## Sr2GeF8 [C2/m]
r2SCAN shifted to the HSE06 gap results
real part of the refractive index for E ∥ b at 589 nm: 1.43
nc(589 nm): 1.44
refractive index n at 589 nm for polarisation normal to (100): 1.45